HSE06 run on BaSrPtSi, (11-20)-oriented slab, film thickness ~11 Å, plane indexed on the ordered lattice finished: work function = 2.6 eV
r²SCAN run on Cd3Hg2SeTe4 (space group R3m), arsenic substituting for tellurium (next to 1 Cd and 3 Hg), 1 out of 16 finished: energy of substitution = 1.0 eV
PET-OMAD-S (machine-learned potential) run on LaRh6Sn4 (space group P-6m2) finished: G_VRH = 46.60 GPa, Young's modulus (Voigt–Reuss–Hill average) = 127.2 GPa, c11 = 209.2 GPa, c12 = 144.2 GPa, c13 = 121.2 GPa, c33 = 218.0 GPa
GGA-PBEsol run on AlZrTaO6 (space group P4_2nm), (100) face, thickness t = 4.7 Å finished: conduction band minimum below the vacuum level = 3.9 eV